DFT results

A Ga atom (bonded to 5 O at 1.88 to 2.03 Å) in amorphous In-Ga oxide (In:Ga = 1:5) (defect-free, quenched sample 3) was studied in LAK on r2SCAN geometries (remark: such values missed their lab check; a learned potential made the glass), where its ⁷¹Ga quadrupole coupling C_Q (eQV_zz/h) equals 10.0 MHz.